Crystal, Space group, Theory, Result
lanthanum tantalate (LaTaO₄), "I4₁/a, #88", DFT (r2SCAN), nearest neighbours (Ta–O) 1.87 Å; nearest neighbours (La–O) 2.51 Å
ZnCu₂Pd₅Y₂, "P4/mbm, #127", DFT (r2SCAN), mean Bader basin volume (Y) 14.4 Å³; mean Bader basin volume (Pd) 19.4 Å³; mean Bader basin volume (Cu) 12.5 Å³; mean Bader basin volume (Zn) 14.3 Å³
GaAg₂Sc₃, "P4/mmm, #123", DFT (r2SCAN), shear modulus 38.2 GPa; Young's modulus 100 GPa; Poisson ratio 0.31; density 5.96 g/cm³; hydrostatic bulk modulus 88.0 GPa; universal anisotropy index 1.3
IrKCl₆, "F4̄3m, #216", r2SCAN+rVV10, states at Fermi level with spin-orbit coupling 0.36 per eV per atom; cohesive energy with spin-orbit coupling 2.97 eV/atom